TiAl(101) on LaOBr(001) (matlockite structure) by r2SCAN+rVV10 → metal–substrate distance 2.58 Å
In(101) on HfSiO4(101) (zircon structure) by r2SCAN+rVV10 → metal–substrate distance 2.50 Å
TiO2-terminated cubic perovskite-structured SrTiO3(001) covered by Pt(111) by r2SCAN+rVV10 → metal–substrate distance 2.24 Å
berlinite-structured GaPO4(01−12) covered by Bi(0001) by r2SCAN+rVV10 → metal–substrate distance 2.07 Å